First-principles data

RPBE gives volume diffusion of Sc in fcc Rh (remark: the same calculation in r2SCAN missed its lab check) a Sc_Rh–V_Rh pair migration barrier of 1.66 eV.